Calculated properties

Compound; Symmetry; Case; Method; Remark; Defect formation energy [eV]
NaSb (sodium antimonide); P21/c, no. 14; neutral vacant Sb site (site 2 of 2), 32-site supercell, μ_Sb at the Sb-rich limit; r²SCAN+D4; doubtful: it includes the strain energy of another functional's geometry; 1.26
Cd2SeTe; P3m1, no. 156; neutral Te antisite on the Se site, 36-atom supercell, elemental reference states; PET-OMAD-S (machine-learned potential); -; 0.33
In3GaAl2N6 (indium gallium aluminum nitride); P3m1, no. 156; neutral vacant N site (site 2 of 6), 36-atom supercell, elemental reference states; PET-OMat-S (machine-learned potential); -; 3.08
GeIn2Te4; -; neutral Te antisite on the In site in a sheet, 28-atom supercell, elemental reference states; PBEsol; doubtful: the cell's symmetry or starting geometry may have kept it from a lower structure; 0.86